{"formula": "IrNbSi", "sg": "No. 62", "xc": "MACE-MPA-0 (machine-learned potential)", "GH [GPa]": 116.2, "Young's modulus (Voigt–Reuss–Hill average) [GPa]": 302.2, "Poisson's ratio (Voigt–Reuss–Hill average)": 0.301, "speed of sound (longitudinal, polycrystalline) [km/s]": 5.937, "polycrystalline transverse sound velocity [km/s]": 3.169, "Debye temperature (elastic) [K]": 427.5}
{"formula": "Co6HfSc4Ta", "sg": "No. 139", "xc": "SevenNet-0 (machine-learned potential)", "GH [GPa]": 26.34, "Young's modulus (Voigt–Reuss–Hill average) [GPa]": 74.04, "elastic stiffness c11 [GPa]": 177.3, "elastic stiffness c12 [GPa]": 109.5, "elastic stiffness c13 [GPa]": 110.1, "elastic stiffness c33 [GPa]": 159.8}
{"formula": "HfN4Y3", "sg": "No. 65", "xc": "PET-OMAD-S (machine-learned potential)", "GH [GPa]": 142.4, "Young's modulus (Voigt–Reuss–Hill average) [GPa]": 348.6, "Poisson's ratio (Voigt–Reuss–Hill average)": 0.224, "speed of sound (longitudinal, polycrystalline) [km/s]": 7.174, "polycrystalline transverse sound velocity [km/s]": 4.277, "Debye temperature (elastic) [K]": 593.9}
{"formula": "AsBGaSb", "sg": "No. 25", "xc": "PET-MAD-S 1.6 (machine-learned potential)", "GH [GPa]": 54.30, "Young's modulus (Voigt–Reuss–Hill average) [GPa]": 132.3, "Poisson's ratio (Voigt–Reuss–Hill average)": 0.218, "empirically predicted hardness HV [GPa]": 8.200, "speed of sound (longitudinal, polycrystalline) [km/s]": 5.166, "polycrystalline transverse sound velocity [km/s]": 3.101}
{"formula": "BaSn2Te3", "sg": "No. 164", "case": "P3m1 order with 33% unlike pairs", "xc": "PET-OMAD-S (machine-learned potential)", "GH [GPa]": 20.15, "Young's modulus (Voigt–Reuss–Hill average) [GPa]": 51.14, "elastic stiffness c11 [GPa]": 62.53, "elastic stiffness c12 [GPa]": 17.53, "elastic stiffness c13 [GPa]": 30.25, "elastic stiffness c33 [GPa]": 51.26}
{"formula": "AsBrCa3Cl2", "sg": "No. 123", "case": "on the lattice of Ca3PBrCl2", "xc": "PET-MAD-S 1.6+D3(BJ) (machine-learned potential)", "GH [GPa]": 29.99, "Young's modulus (Voigt–Reuss–Hill average) [GPa]": 73.57, "elastic stiffness c11 [GPa]": 108.3, "elastic stiffness c12 [GPa]": 10.68, "elastic stiffness c13 [GPa]": 12.30, "elastic stiffness c33 [GPa]": 116.5}
{"formula": "CP2S3Y6", "sg": "No. 12", "xc": "MACE-MPA-0 (machine-learned potential)", "GH [GPa]": 60.24, "Young's modulus (Voigt–Reuss–Hill average) [GPa]": 147.0, "Poisson's ratio (Voigt–Reuss–Hill average)": 0.221, "speed of sound (longitudinal, polycrystalline) [km/s]": 6.040, "polycrystalline transverse sound velocity [km/s]": 3.617, "Debye temperature (elastic) [K]": 430.9}
{"formula": "Ba2MgSe2F2", "sg": "P-4m2", "case": "on the lattice of Ba2CdSe2F2", "xc": "SevenNet-0+D3(BJ) (machine-learned potential)", "GH [GPa]": 22.03, "Young's modulus (Voigt–Reuss–Hill average) [GPa]": 56.74, "elastic stiffness c11 [GPa]": 82.37, "elastic stiffness c12 [GPa]": 21.31, "elastic stiffness c13 [GPa]": 33.13, "elastic stiffness c33 [GPa]": 62.28}
{"formula": "Hf2V3Mo2", "sg": "R-3m", "xc": "MACE-MPA-0 (machine-learned potential)", "GH [GPa]": 28.80, "Young's modulus (Voigt–Reuss–Hill average) [GPa]": 81.15, "elastic stiffness c11 [GPa]": 200.1, "elastic stiffness c12 [GPa]": 140.8, "elastic stiffness c13 [GPa]": 117.5, "elastic stiffness c33 [GPa]": 191.2}
{"formula": "MgCdTe2", "sg": "Amm2", "xc": "PET-MAD-S 1.6 (machine-learned potential)", "GH [GPa]": 7.85, "Young's modulus (Voigt–Reuss–Hill average) [GPa]": 20.87, "Poisson's ratio (Voigt–Reuss–Hill average)": 0.330, "speed of sound (longitudinal, polycrystalline) [km/s]": 2.571, "polycrystalline transverse sound velocity [km/s]": 1.296, "Debye temperature (elastic) [K]": 132.5}
{"formula": "AgCuSn", "sg": "No. 166", "xc": "PET-OMat-S (machine-learned potential)", "GH [GPa]": 20.51, "Young's modulus (Voigt–Reuss–Hill average) [GPa]": 56.38, "elastic stiffness c11 [GPa]": 121.5, "elastic stiffness c12 [GPa]": 66.83, "elastic stiffness c13 [GPa]": 46.48, "elastic stiffness c33 [GPa]": 115.2}
{"formula": "Zr6AgZn", "sg": "Pm-3", "xc": "PET-OMat-S (machine-learned potential)", "GH [GPa]": 48.37, "Young's modulus (Voigt–Reuss–Hill average) [GPa]": 124.0, "elastic stiffness c11 [GPa]": 203.0, "elastic stiffness c12 [GPa]": 40.59, "elastic stiffness c44 [GPa]": 33.73, "Poisson's ratio (Voigt–Reuss–Hill average)": 0.282}
{"formula": "ordered CuGaS0.5Se1.5", "sg": "No. 1", "xc": "PET-OMat-S+D3(BJ) (machine-learned potential)", "GH [GPa]": 29.04, "Young's modulus (Voigt–Reuss–Hill average) [GPa]": 76.76, "Poisson's ratio (Voigt–Reuss–Hill average)": 0.321, "speed of sound (longitudinal, polycrystalline) [km/s]": 4.546, "polycrystalline transverse sound velocity [km/s]": 2.332, "Debye temperature (elastic) [K]": 282.7}
{"formula": "4H-silicon", "expt.": "Si (Fd-3m): shear modulus = 64.1 GPa, Young's modulus = 170 GPa (single crystal, bulk value)", "xc": "DFT (r2SCAN)", "GH [GPa]": 68.80, "Young's modulus (Voigt–Reuss–Hill average) [GPa]": 167.1, "elastic stiffness c11 [GPa]": 198.1, "elastic stiffness c12 [GPa]": 54.57, "elastic stiffness c13 [GPa]": 38.55}
{"formula": "ordered Rb0.8Na0.2I", "sg": "No. 71", "xc": "PET-OMat-S+D3(BJ) (machine-learned potential)", "GH [GPa]": 5.72, "Young's modulus (Voigt–Reuss–Hill average) [GPa]": 14.79, "Poisson's ratio (Voigt–Reuss–Hill average)": 0.294, "speed of sound (longitudinal, polycrystalline) [km/s]": 2.317, "polycrystalline transverse sound velocity [km/s]": 1.253, "Debye temperature (elastic) [K]": 116.6}
{"formula": "MoSe2", "sg": "C2/m", "xc": "rVV10", "GH [GPa]": 26.02, "Young's modulus (Voigt–Reuss–Hill average) [GPa]": 66.27, "Poisson's ratio (Voigt–Reuss–Hill average)": 0.273}